formula, case, functional, remark, QTAIM charge of the attacked B center [e], QTAIM charge of the leaving C atom [e], Bader charge of the molecule-derived O [e], atoms-in-molecules (AIM) net charge of the transferred hydrogen [e]
amorphous SiBCN containing 8 atomic percent hydrogen (modeled as Si28B24N54C8H10), "reaction B-C + CH3OH → B-OCH3 + H-C of one molecule with one B-C bond, at one 1.64 Å bond picked for a low transition state, with the attacked B bonded to 1 N and 2 C, and the leaving C to 2 B and 2 Si at angles of 91°, 117° and 121° to the bond, in the product", r2SCAN+rVV10, the glass is a bond-switching model; the molecule splits at another bond first, 2.14, -2.05, -1.38, 0.03